NbW8 (R-3) by r²SCAN -> bulk modulus K 302 GPa
Pt$_{4}$Ni$_{7}$ (No. 2) by r²SCAN -> largest atomic magnetic moment 0.95 Bohr magnetons, saturation magnetisation μ_0M_s 0.60 T, absolute value of the spin polarization at E$_{F}$ 64 %, energy gain of the FM state over the most stable alternative spin configuration 144 meV per magnetic atom